DFT results

Q: What does r²SCAN+rVV10 give for the band of the antisymmetric deformation of CH3 bonded to N (8 modes per cell) at the reacting site after the step O-SiMe3* + ZrCp(NMe2)3 → O-Zr(C5H5)(NMe2)2* + SiMe3(NMe2) (earlier: SiMe3(NMe2) binds at O-H and loses NMe2 as HNMe2) on α-cristobalite SiO2(101) with 4.9 single silanols per nm² (1.6 nm² cell) (remark: not checked against measurements; the product may have lower forms)?
A: The I<sub>IR</sub> per cell (E ⊥ surface) is 18 km/mol.

Task: estimate the DFT-PBEsol result for the band of the bend of SiH bonded to C and two Si (mixed with the antisymmetric Si-C stretch of C bonded to four Si; skeletal bend at C bonded to four Si; the lower in wavenumber of 2 such; one mode per cell) at the reacting site after the step SiH2Cl2(g) → SiHCl2* + H* (at the two atoms of one dimer (bare Si and bare C)) on clean 2×1-reconstructed Si(001) surface (2.4 nm² per periodic cell) (remark: not checked against measurements; the product may have lower forms; less sure, as it couples to atoms that were held; rough, from few k-points).
Answer: infrared intensity per cell, sum of the two in-plane polarizations 73 km/mol

Task: estimate the DFT-PBEsol result for the band of the bend of NH bonded to Hf and Si (mixed with the Si-N stretch of NH bonded to Hf and Si; Hf-N stretch of NH bonded to Hf and Si; one mode per cell) at the reacting site after the step N-H* + HfCl4 → N-HfCl3* + HCl on a-Si<sub>3</sub>N<sub>4</sub> surface (4.3 NH<sub>2</sub> nm⁻², 4.3 NH nm⁻²) (1.2 nm² per periodic cell) (remark: not checked against measurements; one small patch, and a learned potential made the glass; the product may have lower forms).
Answer: I<sub>IR</sub> per cell (E ⊥ surface) 180 km/mol